DFT results

bare TiN(100), reaction SiMe2(NMe2)2 → SiMe2(NMe2)* + NMe2* (SiMe2(NMe2)2 = bis(dimethylamino)dimethylsilane), 1.16 nm² cell, gas at 10 Pa by transition-state theory on rev-vdW-DF2//r²SCAN+rVV10 (remark: this method missed its lab check on sticking probabilities; the product can fall back, so it assumes a further step that takes 1 s) => log10 of the net rate per site in s⁻¹ at 150 °C, ignoring competing reactions -3.9, log10 of the net rate per site in s⁻¹ at 250 °C, ignoring competing reactions -4.6, log10 of the net rate per site in s⁻¹ at 350 °C, ignoring competing reactions -6.2, log10 of the net rate per site in s⁻¹ at 450 °C, ignoring competing reactions -7.5
α-cristobalite SiO2(101) with 4.9 single silanols per nm², reaction La-O-H* + HfCl4 → La-O-HfCl3* + HCl (next cycle's ligand exchange; following O-H* + LaCp3 → O-La(C5H5)2* + CpH and then O-La(C5H5)2* + H2O → O-La(C5H5)(OH)* + CpH and then O-La(C5H5)(OH)* + H2O → O-La(OH)2* + CpH; the grafted La is bonded to two O and two OH of the surface), 1.63 nm² cell by RPBE//r²SCAN+rVV10 (remark: r2SCAN+rVV10 missed its lab check on barriers; a higher saddle may lie on the way; a lower path may exist; other bonds change too; the reference surface relaxed to a lower form) => activation energy from the adsorbed state 1.55 eV, transition-state energy relative to the separated reactants 0.42 eV, reverse barrier from the adsorbed products -0.01 eV, Ea,overall incl. desorption (largest energy increase from any state to a later one) 1.56 eV